We ran PBE+D3(BJ) on MoS8V2W (space group P-6m2, no. 187) and found that its E_f is -1.0 eV per atom.

When La3YMn2O8 (space group P4mm) is calculated with PBE+U, the E_f is -3.2 eV per atom.

When Al2Ga4N3P3 (space group P3m1, no. 156) is calculated with SevenNet-l3i5 (machine-learned potential), the E_f is -0.4 eV per atom.

When AgAuSn8 (space group C222, no. 21) is calculated with DFT (PBEsol) (remark: doubtful: it includes the strain energy of another functional's geometry), the E_f is -0.1 eV per atom.

We ran PBE+D3(BJ) on Ga4N3P (space group P-6m2, no. 187) and found that its E_f is 0.3 eV per atom.

We ran r2SCAN meta-GGA on GeSiTa (space group Cm, no. 8) (remark: doubtful: it includes the strain energy of another functional's geometry) and found that its E_f is -0.2 eV per atom.

We ran PBEsol+D3 on AgGaSeS (space group I212121) (remark: doubtful: it includes the strain energy of another functional's geometry) and found that its E_f is -0.5 eV per atom.

We ran PBE+U on FeO9Pb3Ta2 (space group Cm, no. 8) and found that its E_f is -2.4 eV per atom.

We ran PBE+U on Ba2EuGd4O9 (space group R3, no. 146) and found that its E_f is -3.5 eV per atom.

When C2MoSi (space group R3m, no. 160) is calculated with DFT (PBE) (remark: doubtful: it includes the strain energy of another functional's geometry), the E_f is 0.3 eV per atom.

When F8HfNa3 (space group Cmcm, no. 63) is calculated with DFT-LDA (remark: doubtful: it includes the strain energy of another functional's geometry), the E_f is -3.2 eV per atom.

We ran DFT (PBE) on BrCuHLi (space group R3m, no. 160) and found that its E_f is -0.5 eV per atom.

When CdPbSe2 (space group R-3m, no. 166) is calculated with DFT-LDA, the E_f is -0.5 eV per atom.

We ran SevenNet-l3i5 (machine-learned potential) on Al2LaO6Y (space group I-42m, no. 121) and found that its E_f is -3.3 eV per atom.

When GeO8SiZr2 (space group C2/m, no. 12) is calculated with r2SCAN meta-GGA, the E_f is -2.9 eV per atom.

We ran DFT (PBE) on niobium pentoxide (space group I4/mmm, no. 139) and found that its E_f is -2.6 eV per atom. As measured, Nb2O5 (phase not stated) has a formation enthalpy of -1900 kJ/mol, or -2.813 eV/atom (298 K).